{"compound": "cyclo[C(CHC)CCCHCHCH](ads) → CCHCHCHC(C)CHC(ads) on Ru(10-11)", "method": "optB88-vdW//rev-vdW-DF2", "remark": "the same calculation in rev-vdW-DF2 missed its lab check; the barrier may be far too high, as the path may not begin at the reactant's lowest pose", "Ea from the adsorbed reactant [eV]": 1.09}
{"compound": "Pt(acac)2 + Zn(C2H5)2 → Pt(C2H5)(acac) + Zn(C2H5)(acac) (ligand exchange, gas phase)", "system": "acac: acetylacetonate", "method": "transition-state theory with Eckart tunneling on PBE0-D3(BJ)//ωB97X-D3(BJ)", "remark": "not checked against measurements", "log₁₀ of the rate coefficient in cm³ molecule⁻¹ s⁻¹ at 100 °C in the high-pressure limit": -27.4, "log₁₀ of the rate coefficient in cm³ molecule⁻¹ s⁻¹ at 200 °C in the high-pressure limit": -24.9, "log₁₀ of the rate coefficient in cm³ molecule⁻¹ s⁻¹ at 300 °C in the high-pressure limit": -23.3, "log₁₀ of the rate coefficient in cm³ molecule⁻¹ s⁻¹ at 400 °C in the high-pressure limit": -22.1}
{"compound": "monoclinic ZrO2", "system": "nearest-neighbor H(i)–N(O) pair, charge +1, spin 1/2, on the O site with 3 Zr at a mean 2.09 Å, about C1 symmetry, nucleus: Zr with 6 O at 2.10 to 2.22 Å, 1 N at 2.22 Å and 1 H at 2.38 Å, 2.22 Å from the atom with the most spin", "method": "PBEsol on HSE06 geometries", "remark": "this charge is never the stable one; the isotropic part lacks core polarization", "⁹¹Zr anisotropic hyperfine coupling constant b (A∥ = a + 2b) [MHz]": -1.35}
{"compound": "further O atom added to Rh(111) with an existing O coverage of 5.1 atoms nm⁻²", "system": "1.57 nm² cell", "method": "r2SCAN+rVV10//rev-vdW-DF2", "remark": "the same calculation in rev-vdW-DF2 missed its lab check on clean surfaces; the slab's lower magnetic state isn't used; the clean surface's cell may differ in width", "adsorption energy difference from the bare surface (positive if weaker) [eV]": 0.54}
{"compound": "thermal ALD of CuAl2 on Al-terminated θ-CuAl2(001) from Cu(dmap)2, then AlH(CH3)2", "system": "doses: 10 Pa for 2 s then 100 Pa for 10 s, with 5 s purges, dmap: 1-dimethylamino-2-propoxide", "method": "a mean-field microkinetic model on RPBE//rev-vdW-DF2 (worse than guessing on published processes)", "remark": "this model missed its lab check; the precursor already loosens a ligand as it lands; the model has no sink for the precursor's carbon, so any that stays limits growth; saturation is unsure, as dense layers rebuild the surface; the cycles deposit an excess of the co-reactant's metal, off the film's composition, with solid Al2O3 favoured; the co-reactant alone keeps depositing its own metal", "net Al GPC at 200 °C [atoms/nm²]": 57, "net Cu GPC at 200 °C [atoms/nm²]": 1.0, "net Al GPC at 300 °C [atoms/nm²]": 290, "net Cu GPC at 300 °C [atoms/nm²]": 0.18}
{"compound": "amorphous In-Ga mixed oxide with a molar In-to-Ga ratio of 1:1", "system": "In atom (bonded to 5 O and 1 H; to 6 O without the defect; 2.01 Å from the defect) at an O vacancy holding two H (charge +2; as one H on metal and a hydroxyl; the missing O was bonded to 1 In and 2 Ga; nearest metals Ga at 1.6 Å, In at 2.1 Å, Ga at 2.7 Å, Ga at 3.0 Å and In at 3.2 Å)", "method": "r2SCAN meta-GGA", "remark": "such values missed their lab check, which had only other elements; a learned potential made the glass", "C_Q(¹¹⁵In) [MHz]": 199, "EFG asymmetry parameter η": 0.70}
{"compound": "hydroxylated monoclinic HfO2(-111), with 2.3 terminal OH and 2.3 bridging OH per nm²", "system": "surface O atom (bonded to H and Hf, and to In of the adsorbate; 0.1 Å above the adsorbate-free surface's top heavy atom) beside intact adsorbed InMe3, coverage 0.76 per nm²", "method": "HSE06 ΔSCF on r2SCAN+rVV10 geometries", "remark": "its lab check passed, but had no case like this", "O 1s BE (vs. E_vac of the adsorbate-free surface, one-point calibration to experiment) [eV]": 536.42, "O 1s relative binding energy (substrate line set to zero) [eV]": 1.23}
{"compound": "gaseous GaBr2I⁺", "system": "doublet, cation of: dibromoiodogallium", "method": "ωB97X-D3(BJ)", "shortest centre–ligand Ga–Br bond distance [Å]": 2.186, "longest Ga(center)–Br(ligand) distance [Å]": 2.267, "Ga–I distance [Å]": 2.516, "θ(Br–Ga–Br) [degrees]": 142, "smallest angle between Ga–Br and Ga–I bonds at the same Ga atom [degrees]": 83, "largest bromine–gallium–iodine bond angle [degrees]": 135}
{"compound": "anatase-phase TiO2 with 1 Dy substituted for Ti and 1 H inserted interstitially in a cell of 8 formula units", "system": "lowest arrangement found, stress-free, space group P1, the ideal anatase cell's axes a ≤ b", "method": "GGA-PBEsol", "remark": "not checked against measurements; includes local shifts around the defects", "average Ti polar off-centering along a [Å]": 0.014, "mean polar displacement Δ_Ti along b [Å]": 0.041, "mean Ti polar displacement along the c axis [Å]": 0.039}
{"compound": "Si2N2O", "space_group": "Cmc21", "system": "P on Si's site next to interstitial H, charge -1, spin 1/2, about C1 symmetry, nucleus: O with 1 P at 1.63 Å and 1 Si at 1.64 Å, 1.63 Å from the atom with the most spin", "method": "r2SCAN on HSE06 geometries", "remark": "this charge is never the stable one", "¹⁷O NQCC [MHz]": -5.13, "net spin within the atom's Voronoi cell [electrons]": 0.060}
{"compound": "OH-terminated a-WO3 (4.1 OH/nm²) as a model for tungsten native oxide", "system": "HfCl4 adsorbed, 1.46 nm² cell", "method": "transition-state theory on HSE06-D3(BJ)//r2SCAN+rVV10", "remark": "not checked against measurements; one patch of a glass that a learned potential made", "activation energy for molecular desorption from the Arrhenius equation at 250 °C [eV]": 1.29, "log10 of the molecular desorption rate constant in s⁻¹ at 150 °C": 1.9, "log10 of the molecular desorption rate constant in s⁻¹ at 250 °C": 4.9, "log10 of the molecular desorption rate constant in s⁻¹ at 350 °C": 6.8, "log10 of the molecular desorption rate constant in s⁻¹ at 450 °C": 8.2}
{"compound": "molybdenite (MoS2)", "space_group": "P63/mmc", "system": "As(i)", "method": "DD-RSH-CAM", "remark": "a lower state may be missing; a charge may not be stable; this method missed its lab check", "(3+/2+) triple donor level above the valence band [eV]": 0.04, "(3+/2+) triple donor level below the conduction band [eV]": 1.43}
{"compound": "hydroxylated α-cristobalite SiO2(101) with 4.9 single silanols per nm²", "system": "reaction Hf-O-H* + InMe3 → Hf-O-InMe2* + CH4 (next cycle's ligand exchange; following O-H* + HfCl4 → O-HfCl3* + HCl and then O-HfCl3* + H2O → O-HfCl2(OH)* + HCl and then O-HfCl2(OH)* + H2O → O-HfCl(OH)2* + HCl and then O-HfCl(OH)2* + H2O → O-Hf(OH)3* + HCl; the grafted Hf is bonded to one O and one OH of the surface), 1.63 nm² cell", "method": "rev-vdW-DF2//r2SCAN+rVV10", "remark": "r2SCAN+rVV10 missed its lab check on barriers", "surface reaction barrier from the adsorbed reactant, E_act [eV]": 0.58, "transition state energy with respect to the isolated reactants [eV]": -0.15, "ΔE‡_rev (adsorbed products) [eV]": 1.37, "max(Ej − Ei) over all states i and later states j of the reaction path, including the desorbed state [eV]": 0.58}
{"compound": "amorphous In-Ga mixed oxide with a molar In-to-Ga ratio of 1:5", "system": "In atom (bonded to 5 O; 3.50 Å from the defect) at an O vacancy holding one H (charge -1; as H on metal; the missing O was bonded to 3 Ga; nearest metals Ga at 1.9 Å, Ga at 2.0 Å, Ga at 2.6 Å, Ga at 3.2 Å and Ga at 3.4 Å)", "method": "HSE06 on r2SCAN geometries", "remark": "such values missed their lab check, which had only other elements; a learned potential made the glass; metals trap two of the electrons, and in HSE06 such forms are almost never as stable as charge +1", "C_Q(¹¹⁵In) [MHz]": -289}
{"compound": "romarchite (SnO)", "system": "Y(Sn), with chemical potentials relative to the elements of 0 eV for Y and 0 eV for Sn", "method": "r2SCAN+rVV10 with HSE06 band edges", "remark": "an unsure finite-size correction; not checked against measurements", "E_form at the VBM (q = +1) [eV]": -4.07, "formation energy (EF = Eg/2) [eV]": -3.94}
{"compound": "the reaction N2H4* + F* → NH2NH* + HF* on Mo(110) precovered with 10.7 F per nm²", "system": "1.12 nm² cell", "method": "harmonic transition-state theory on rev-vdW-DF2", "remark": "this method missed its lab check on clean surfaces' barriers; an adsorbed state may be short-lived; the layer has a lower arrangement that the search missed; the layer rearranges into a higher form than its reference, and a lower one may exist", "common logarithm of the rate constant of the back reaction in s⁻¹ per site, at 300 °C and unit coverages": 6.2}